{"formula": "Chevrel-phase Mo6NaSe8", "xc": "DFT (PBEsol)", "bulk modulus [GPa]": 54}
{"formula": "As4BeSn2Zn", "sg": "I-42m, No. 121", "xc": "r²SCAN+rVV10", "bulk modulus [GPa]": 68}
{"formula": "CaHgO2", "sg": "R-3m, No. 166", "xc": "r2SCAN meta-GGA", "bulk modulus [GPa]": 77}
{"formula": "ordered Mg0.5Cd0.5O", "sg": "R-3m, No. 166", "xc": "r2SCAN meta-GGA", "bulk modulus [GPa]": 154}